Formula, Space group, Functional, Remark, Result, measured
Sn2(PO4)Cl, Ama2, r2SCAN meta-GGA, -, electronic permittivity 4.10; ionic permittivity 19.8; refractive index 2.02; birefringence 0.101; reflectance below the gap 0.115; electronic polarisability 17.3 Å³ per formula unit, -
BiCO3, R-3m, HSE06 hybrid DFT, -, electronic permittivity 4.99; refractive index 2.23; birefringence 0.121; reflectance below the gap 0.146; electronic polarisability 9.06 Å³ per formula unit, -
Ca2ZnSnF8, "P2/m, No. 10", HSE06 hybrid DFT, -, electronic permittivity 2.57; refractive index 1.60; birefringence 0.030; reflectance below the gap 0.054; electronic polarisability 13.3 Å³ per formula unit, -
tristrontium tungstate (Sr3WO6), "P21/c, No. 14", HSE06 hybrid DFT, -, electronic permittivity 3.73; refractive index 1.93; birefringence 0.025; reflectance below the gap 0.101; electronic polarisability 16.8 Å³ per formula unit, -
AgCN4H4, P-1, r2SCAN and r2SCAN+rVV10, -, electronic permittivity 3.56; ionic permittivity 3.30; refractive index 1.89; birefringence 0.462; reflectance below the gap 0.094; electronic polarisability 10.3 Å³ per formula unit, -
beta-iron tetraphosphide, -, HSE06 hybrid DFT, -, electronic permittivity 13.3; refractive index 3.64; birefringence 0.111; reflectance below the gap 0.324; electronic polarisability 13.9 Å³ per formula unit, -
CaSnP4O12, "C2/c, No. 15", HSE06 hybrid DFT, -, electronic permittivity 2.59; refractive index 1.61; birefringence 0.034; reflectance below the gap 0.055; electronic polarisability 22.4 Å³ per formula unit, -
Mn3Fe2Ge3O12, "Ia-3d, No. 230", HSE06 hybrid DFT, -, electronic permittivity 4.09; refractive index 2.02; birefringence 0.000; reflectance below the gap 0.114; electronic polarisability 26.8 Å³ per formula unit, refractive index = 2.044 (at 589 nm)
molybdenum(III) fluoride (MoF3), "R-3c, No. 167", r2SCAN+U and HSE06, -, electronic permittivity 2.66; ionic permittivity 2.19; refractive index 1.63; birefringence 0.044; reflectance below the gap 0.058; electronic polarisability 4.83 Å³ per formula unit, -
Cu2MgO3, Pmmn, PBEsol+U, -, electronic permittivity 7.45; ionic permittivity 6.64; refractive index 2.73; birefringence 1.143; reflectance below the gap 0.215; electronic polarisability 9.66 Å³ per formula unit, -
DyAl3Cl12, "P3112, No. 151", r2SCAN and r2SCAN+rVV10, -, electronic permittivity 2.49; ionic permittivity 1.47; refractive index 1.58; birefringence 0.017; reflectance below the gap 0.050; electronic polarisability 37.3 Å³ per formula unit, -
Sr5B4TeO14, "P4/mnc, No. 128", HSE06 hybrid DFT, -, electronic permittivity 2.98; refractive index 1.73; birefringence 0.032; reflectance below the gap 0.071; electronic polarisability 28.7 Å³ per formula unit, -
Mg6VO8, Fm-3m, r2SCAN+U and HSE06, -, electronic permittivity 3.27; ionic permittivity 7.33; refractive index 1.81; birefringence 0.000; reflectance below the gap 0.083; electronic polarisability 15.2 Å³ per formula unit, -
ThNiSn, "F-43m, No. 216", r2SCAN meta-GGA, -, electronic permittivity 25.6; ionic permittivity 4.96; refractive index 5.06; birefringence 0.000; reflectance below the gap 0.449; electronic polarisability 15.0 Å³ per formula unit, -
LaAgO3, "Pbcm, No. 57", HSE06 hybrid DFT, -, electronic permittivity 5.34; refractive index 2.31; birefringence 0.563; reflectance below the gap 0.157; electronic polarisability 10.6 Å³ per formula unit, -
AgCrF6, "P-1, No. 2", r2SCAN+U and HSE06, -, electronic permittivity 3.14; ionic permittivity 3.87; refractive index 1.77; birefringence 0.221; reflectance below the gap 0.077; electronic polarisability 10.2 Å³ per formula unit, -
WSi2O6, C2/c, r2SCAN+U and HSE06, -, electronic permittivity 3.25; ionic permittivity 4.48; refractive index 1.80; birefringence 0.006; reflectance below the gap 0.082; electronic polarisability 11.4 Å³ per formula unit, -
bismuth orthoborate (BiBO3), "P21/c, No. 14", r2SCAN meta-GGA, -, electronic permittivity 4.20; ionic permittivity 13.0; refractive index 2.05; birefringence 0.099; reflectance below the gap 0.118; electronic polarisability 8.08 Å³ per formula unit, -
Ni5(PO4)4, "P-1, No. 2", HSE06 hybrid DFT, -, electronic permittivity 4.25; refractive index 2.06; birefringence 0.428; reflectance below the gap 0.120; electronic polarisability 35.5 Å³ per formula unit, -
SnTa3(PO4)6, "R3, No. 146", HSE06 hybrid DFT, -, electronic permittivity 3.22; refractive index 1.79; birefringence 0.111; reflectance below the gap 0.081; electronic polarisability 49.2 Å³ per formula unit, -
rubidium tetraiodozincate (Rb2ZnI4), "P21/m, No. 11", HSE06 hybrid DFT, -, electronic permittivity 3.19; refractive index 1.79; birefringence 0.022; reflectance below the gap 0.080; electronic polarisability 29.7 Å³ per formula unit, -
Ag2AlBO4, I-4, HSE06 hybrid DFT, -, electronic permittivity 3.85; refractive index 1.96; birefringence 0.015; reflectance below the gap 0.106; electronic polarisability 10.1 Å³ per formula unit, -
BaAu2SnSeS3, "P1, No. 1", HSE06 hybrid DFT, -, electronic permittivity 6.13; refractive index 2.48; birefringence 0.303; reflectance below the gap 0.180; electronic polarisability 32.1 Å³ per formula unit, -
K3NbO(HF2)F5, "C2/c, No. 15", r2SCAN meta-GGA, has imaginary modes, electronic permittivity 2.07; refractive index 1.44; birefringence 0.047; reflectance below the gap 0.032; electronic polarisability 13.0 Å³ per formula unit; highest polar longitudinal frequency 1709 cm-1, -
KNa2CuO2, "I4mm, No. 107", r2SCAN meta-GGA, -, electronic permittivity 3.15; ionic permittivity 5.03; refractive index 1.77; birefringence 0.018; reflectance below the gap 0.078; electronic polarisability 10.0 Å³ per formula unit, -
Cu2HgSiS4, I-42m, HSE06 hybrid DFT, -, electronic permittivity 6.84; refractive index 2.62; birefringence 0.114; reflectance below the gap 0.200; electronic polarisability 24.2 Å³ per formula unit, -
divanadium pentoxide (V2O5), "P-1, No. 2", HSE06 hybrid DFT, -, electronic permittivity 4.35; refractive index 2.08; birefringence 0.580; reflectance below the gap 0.124; electronic polarisability 12.0 Å³ per formula unit, "V2O5 (Pmmn): electronic permittivity = 4, refractive index = 2.42"
K2Zn2Si8O19, "C2, No. 5", r2SCAN meta-GGA, -, electronic permittivity 2.48; ionic permittivity 3.26; refractive index 1.57; birefringence 0.010; reflectance below the gap 0.050; electronic polarisability 32.8 Å³ per formula unit, -
Y3Bi5O12, I-43m, HSE06 hybrid DFT, -, electronic permittivity 4.63; refractive index 2.15; birefringence 0.000; reflectance below the gap 0.133; electronic polarisability 43.3 Å³ per formula unit, -
LaRhSbO6, "P312, No. 149", PBEsol+U, -, electronic permittivity 5.82; ionic permittivity 10.5; refractive index 2.41; birefringence 0.275; reflectance below the gap 0.171; electronic polarisability 18.1 Å³ per formula unit, -
melilite-type Dy2Be2GeO7, -, r2SCAN meta-GGA, -, electronic permittivity 3.55; ionic permittivity 8.47; refractive index 1.88; birefringence 0.042; reflectance below the gap 0.094; electronic polarisability 14.3 Å³ per formula unit, -
lithium ytterbium sulfide (LiYbS2), "R-3m, No. 166", HSE06 hybrid DFT, -, electronic permittivity 5.30; refractive index 2.30; birefringence 0.201; reflectance below the gap 0.155; electronic polarisability 11.1 Å³ per formula unit, -